substitutional Hf at the Si site 0.4 Å below the Sc-terminated ScSi(010) surface, axes c < a < b by rev-vdW-DF2 (remark: run without spin, though it may be magnetic) → height of Hf above the clean surface's top atoms 0.26 Å, displacement of Hf from the lattice site 0.65 Å, distance from Hf to the nearest Si 2.76 Å, distance from Hf to the nearest Sc 2.83 Å, Bader charge of Hf -0.24 e, largest displacement of a host atom 0.20 Å